Simulation summary

| compound | symmetry | case | theory | remark | result |
|---|---|---|---|---|---|
| Pd2CuSn | P4/mmm | neutral Cu-on-Sn antisite, 32-atom cell, from the pure elements | r2SCAN | - | formation energy 0.5 eV |
| monoclinic Zn5Hg3S4Te4 | Pm | neutral Hg vacancy defect (next to 4 S), 32-atom cell | MS-PBEl | doubtful | calculated widest band gap in the vicinity of the Fermi level 0.410 eV |